Simulation summary

| Formula | Space group | System | Theory | Remark | Energy relative to the P-3m1 order with 18% unlike pairs [meV/atom] |
|---|---|---|---|---|---|
| Mo2CrRuN4 (molybdenum chromium ruthenium nitride) | #164 | P-3m1 order with 9% unlike pairs | HSE06 | doubtful: it includes the strain energy of another functional's geometry | 150.3 |